Calculated properties

* fluorinated w-ZnO(10-10), 11.9 F nm⁻², surface Zn atom (bonded to 2 O and 2 F, and to Cl of the adsorbate; 2.6 Å below the adsorbate-free surface's top heavy atom) beside intact adsorbed MoO2Cl2, coverage 0.75 per nm²: r²SCAN ΔSCF on r²SCAN+rVV10 geometries (remark: its lab check passed, but had no case like this; the surface is metastable, as it has a lower form; partly dissociated, with a bond stretched by over 18%; its calibration, in a metal, may not carry over; at best metastable, as a reacted form is lower; a bond of the surface opens) binding energy E_b of the zinc 2p3/2 level with respect to the vacuum level of the surface without adsorbates (calibrated to one measured line) 1028.49 eV